PBE gives monoclinic ordered HfSi₀.₇₅Ge₀.₂₅ in #10 an average of the 12 shortest interatomic distances from the Hf site of 2.979 Å.